Calculated properties

Formula; Case; Theory; Remark; Result
(CH₃)₃CN overlayer on Mo(111); slab cell with a surface area of 1.2 nm²; optB88-vdW//rev-vdW-DF2; "not checked against measurements; the surface itself rearranges; a forced packing, past saturation"; adlayer energy of formation normalized per adsorbate, 5.8 adsorbates per nm², reference gases CH₄, NH₃ and H₂ 3.37 eV
amorphous mixed oxide of indium, gallium and zinc in the atomic proportions 2:1:2; "Zn atom (neighbours O at 1.90, 1.97 and 2.02 Å; nearest metal Zn at 2.73 Å; 1.57 Å from the defect) with the most spin in its sphere at an O vacancy (charge +1; the missing O was bonded to 1 In and 3 Zn; nearest metals Zn at 1.6 Å, Zn at 1.9 Å, In at 2.5 Å, Zn at 3.2 Å and Zn at 3.5 Å)"; LAK on r2SCAN geometries; "a learned potential made the glass; this form is never the stable one in HSE06"; "N_s↑ − N_s↓ in the atom's PAW sphere 0.074 electrons; p-orbital spin population in the atom's PAW sphere 0.071 electrons; n_d↑ − n_d↓ in the atom's PAW sphere -0.005 electrons"
amorphous In-Zn oxide (In:Zn = 1:5); "Zn atom (bonded to 3 O; to 4 O without the defect; 2.65 Å from the defect) at an O vacancy (charge +2; the missing O was bonded to 4 Zn; nearest metals Zn at 2.1 Å, Zn at 2.5 Å, Zn at 2.6 Å, Zn at 2.7 Å and Zn at 3.7 Å)"; DFT (r2SCAN); "such values missed their lab check; a learned potential made the glass; includes a lasting rearrangement of the glass"; "⁶⁷Zn NMR quadrupolar coupling parameter C_Q 48.7 MHz; asymmetry parameter η of the electric field gradient tensor 0.13"
cyclic adsorbate cyclo[CCCCHCHCH] on a Ru(101̄5) slab; -; rev-vdW-DF2; -; "nearest-neighbour C_ads–Ru_surf distance 2.04 Å; length of the longest C-C bond within the adsorbed species 1.45 Å; d(C–H) in the adsorbate 1.09 Å"
isolated neutral S–Re atom pair; lowest unrestricted SCF solution located; scalar-relativistic LDA; unlike r2SCAN's; "2M_S at R = 0.8 Å 1; 2M_S at R = 2 Å 3"
a 6-atom Co cluster on Pt(111); lowest heaped or upright form; r2SCAN+rVV10; includes a change of the slab's own moment; "minimum Co–Co distance within the cluster 2.19 Å; nearest-neighbour distance to surface Pt 2.48 Å; Bader charge transfer from the cluster to the support (positive when the cluster loses electrons) 1.88 e; Hirshfeld-partitioned net spin moment on the supported cluster 13.4 Bohr magnetons; E_adh, frozen free-cluster reference (positive = bound) 13.25 eV"
gaseous MoCl5(SMe2); name: pentachloro(dimethyl sulfide)molybdenum; binary-encounter-Bethe (BEB) theory on Hartree-Fock orbitals with an ωB97M-V threshold; "not checked against measurements; its ionization threshold is unsure; Hartree-Fock's electronic state may differ from DFT's"; "electron-impact total ionization cross section (TICS) at 70 eV 28.1 Å²; electron-impact total ionization cross section (TICS) at 100 eV 27.1 Å²; electron-impact total ionization cross section (TICS) at 200 eV 21.2 Å²; electron-impact total ionization cross section (TICS) at 500 eV 12.3 Å²; electron-impact total ionization cross section (TICS) at 1000 eV 7.40 Å²"
gaseous Rh(acac)(CO); name: (acetylacetonato)(carbonyl)rhodium; ωB97M-V//ωB97X-D3(BJ); -; "contribution of rhodium 4d atomic orbitals to the molecular orbital that loses an electron on vertical ionization 83 %; contribution of rhodium 5s atomic orbitals to the molecular orbital that loses an electron on vertical ionization 9 %; contribution of oxygen 2p atomic orbitals to the molecular orbital that loses an electron on vertical ionization 4 %; hole-orbital RMS radius (vertical ionisation) 1.2 Å"